DFT results

With r2SCAN+rVV10, we obtain for a Si atom (bonded to 3 H and N, and to O of the surface) of intact adsorbed SiH3(NiPr2) on clean MgO(100) surface (at a coverage of 0.71/nm²) a distance from Si to its nearest bonded H neighbour of 1.54 Å, a largest bond length d(Si–H) of 1.58 Å, a d_Si-N of 1.76 Å, a d(Si–O_surf) of 1.73 Å and a perpendicular height above the outermost heavy atom of the adsorbate-free substrate of 1.9 Å.
Calculations on a Si atom (bonded to 2 H and 2 I, and to N of the surface) of intact adsorbed SiH2I2 on β-Si3N4(0001) surface with 6.0 NH2 and 6.0 NH groups per nm² (at a coverage of 0.67/nm²) with r2SCAN+rVV10 yield a distance from Si to its nearest bonded H neighbour of 1.47 Å, a largest bond length d(Si–H) of 1.48 Å, a distance from Si to its nearest bonded I neighbour of 2.48 Å, a largest bond length d(Si–I) of 2.70 Å, a d(Si–N_surf) of 1.97 Å and a perpendicular height above the outermost heavy atom of the adsorbate-free substrate of 1.6 Å.
Calculations on a Si atom (bonded to 3 H and N) of intact adsorbed SiH3(NEt2) on Si-terminated bare CoSi2(111) surface (outermost trilayer Si-Co-Si) (at a coverage of 0.91/nm²) with r2SCAN+rVV10 (remark: at best metastable, as a reacted form is lower) yield a distance from Si to its nearest bonded H neighbour of 1.47 Å, a largest bond length d(Si–H) of 1.48 Å, a d_Si-N of 1.82 Å and a perpendicular height above the outermost heavy atom of the adsorbate-free substrate of 2.9 Å.
With r2SCAN+rVV10, we obtain for a Si atom (bonded to 3 H and N) of intact adsorbed SiH3(NiPr2) on clean RuAl(110) surface (at a coverage of 1.00/nm²) (remark: at best metastable, as a reacted form is lower) a distance from Si to its nearest bonded H neighbour of 1.48 Å, a largest bond length d(Si–H) of 1.49 Å, a d_Si-N of 1.73 Å and a perpendicular height above the outermost heavy atom of the adsorbate-free substrate of 4.1 Å.
With r2SCAN+rVV10, we obtain for a Si atom (in H7NSi3; bonded to 2 H and N, and to 2 Ni and Al of the surface) of reacted trisilylamine (split into H7NSi3 (on Al and Ni) and 2 × H (on Ni)) on clean NiAl(110) surface (at a coverage of 1.08/nm²) (remark: other products may be lower) a distance from Si to its nearest bonded H neighbour of 1.49 Å, a largest bond length d(Si–H) of 1.68 Å, a d_Si-N of 1.81 Å, a length of the shortest bond from silicon to surface nickel of 2.22 Å, a maximum bond length r_max(Si–Ni_surf) of 2.38 Å and a d(Si–Al_surf) of 2.58 Å.
Calculations on a Si atom (bonded to 3 H and C, and to 2 Cu of the surface) of intact adsorbed SiH3Me on bare Cu(111) (coverage 1.14 per nm²) with r2SCAN+rVV10 yield a distance from Si to its nearest bonded H neighbour of 1.49 Å, a largest bond length d(Si–H) of 1.70 Å, a d_Si-C of 1.87 Å, a length of the shortest bond from silicon to surface copper of 2.36 Å, a maximum bond length r_max(Si–Cu_surf) of 2.37 Å and a perpendicular height above the outermost heavy atom of the adsorbate-free substrate of 2.1 Å.